When an O atom (bonded to 4 In; 3.19 Å from the defect) at an O vacancy (charge +2; the missing O was bonded to 2 In and 1 Ga; nearest metals Ga at 2.0 Å, In at 2.3 Å, In at 2.5 Å, Ga at 2.7 Å and In at 3.0 Å) in amorphous oxide of In and Ga in the atomic ratio 2:1 is calculated with r²SCAN (remark: not checked against measurements; a learned potential made the glass; without the cell's charged background, about 0.2 eV higher per unit of positive charge; with the core hole its sign may differ), the ΔE$_B$(O 1s, initial state) with respect to the pristine-film O average is 0.12 eV and the initial-state chemical shift of the O 1s XPS binding energy from the same atom's defect-free value is -0.07 eV.
When an O atom (bonded to 3 Ga; 3.54 Å from the defect) at an O vacancy holding one H (charge +1; as H on metal; the missing O was bonded to 3 Ga; nearest metals Ga at 1.8 Å, Ga at 1.8 Å, Ga at 2.0 Å, Zn at 2.9 Å and Ga at 3.0 Å) in amorphous oxide of Ga and Zn in the atomic ratio 5:1 is calculated with r²SCAN (remark: not checked against measurements; a learned potential made the glass; without the cell's charged background, about 0.2 eV higher per unit of positive charge; with the core hole its sign may differ), the ΔE$_B$(O 1s, initial state) with respect to the pristine-film O average is -0.34 eV and the initial-state chemical shift of the O 1s XPS binding energy from the same atom's defect-free value is 0.01 eV.
When an O atom (bonded to 3 In and 1 Zn; 3.47 Å from the defect) at an O vacancy (charge 0; the missing O was bonded to 3 In and 1 Zn; nearest metals Zn at 1.6 Å, In at 2.0 Å, In at 2.0 Å, In at 2.9 Å and In at 3.1 Å) in amorphous oxide of In and Zn in the atomic ratio 1:1 is calculated with r²SCAN (remark: not checked against measurements; a learned potential made the glass; with the core hole its sign may differ), the ΔE$_B$(O 1s, initial state) with respect to the pristine-film O average is 0.27 eV and the initial-state chemical shift of the O 1s XPS binding energy from the same atom's defect-free value is -0.06 eV.
When an O atom (bonded to 1 In and 2 Ga; 3.59 Å from the defect) at interstitial H (charge +1; as a hydroxyl; nearest metals Ga at 2.5 Å, In at 2.6 Å, In at 2.8 Å, In at 2.8 Å and In at 3.1 Å) in amorphous multicomponent oxide with In, Ga and Zn cations in a mole ratio of 2:3:1 is calculated with r²SCAN (remark: not checked against measurements; a learned potential made the glass; without the cell's charged background, about 0.2 eV higher per unit of positive charge; with the core hole its sign may differ), the ΔE$_B$(O 1s, initial state) with respect to the pristine-film O average is -0.05 eV and the initial-state chemical shift of the O 1s XPS binding energy from the same atom's defect-free value is -0.12 eV.